[LAK on r²SCAN geometries] a-InGaZnO4 (cooling rate 270 K/ps), Ga atom (bonded to 4 O; 3.58 Å from the defect) at an O vacancy (charge 0; the missing O was bonded to 1 In and 2 Zn; nearest metals Zn at 1.7 Å, Zn at 1.7 Å, In at 2.5 Å, Ga at 3.6 Å and Zn at 3.6 Å) (remark: such values missed their lab check; a learned potential made the glass): ⁷¹Ga C_Q = -9.3 MHz